Computed values

Compound & Symmetry & Functional & Remark & Formation energy [eV/atom] \\
\hline
L12 Pd3V & - & RPA@PBEsol & doubtful: it includes the strain energy of another functional's geometry & -0.30 \\
BiYNa2Te3Se & Pm, No. 6 & LDA & doubtful: it includes the strain energy of another functional's geometry & -0.98 \\
NS2O & P-1, No. 2 & PBEsol & doubtful: it includes the strain energy of another functional's geometry & -0.18 \\
Y2RhNi & P4/mmm & RPA@r2SCAN & doubtful: it includes the strain energy of another functional's geometry & -0.60 \\
Hg3Mg3Se4Te2 & P3m1, No. 156 & PBEsol & - & -0.63 \\
ZnHgCd2Se3S & Pmm2, No. 25 & BEEF-vdW & - & -0.51 \\
Al3PdSr & I4mm, No. 107 & HSE06 & - & -0.59 \\
Cu3LiO2 & P2, No. 3 & r2SCAN & - & -0.83 \\